Computed values

Cu(111) (bare) versus SiOCH, represented by methylated amorphous SiO2 with 2.8 Si–CH3 and 1.4 OH per nm², initial uptake of (ethylcyclopentadienyl)(pyrrolyl)ruthenium with no inhibitor, precursor pressure at the surface 10 Pa by transition-state theory on optB88-vdW//r2SCAN+rVV10 (no better than guessing on published processes) (remark: r2SCAN+rVV10 missed its lab check on sticking probabilities; first steps on ideal surfaces, not a film's selectivity; one patch of a glass that a learned potential made; the limits are for a further step that takes 1 s or no time; the slab may have a lower form; this approach missed its lab check on selectivity; uptake on Cu(111) may be too high) -> log10 uptake-rate ratio, Cu(111) over SiOCH, at 150 °C (lower bound) 2.9, log10 uptake-rate ratio, Cu(111) over SiOCH, at 250 °C (lower bound) 0.7, log10 uptake-rate ratio, Cu(111) over SiOCH, at 350 °C (lower bound) 0.0, upper bound on log10 of the uptake-rate ratio, Cu(111) to SiOCH, at 150 °C 10.0, upper bound on log10 of the uptake-rate ratio, Cu(111) to SiOCH, at 250 °C 4.6, upper bound on log10 of the uptake-rate ratio, Cu(111) to SiOCH, at 350 °C 3.3